First-principles data

When Sc3Te4(110) surface (C2/m) (11.6 Å thick) is calculated with SOGGA (remark: doubtful: it includes the strain energy of another functional's geometry), the E_surf is 0.68 J m⁻².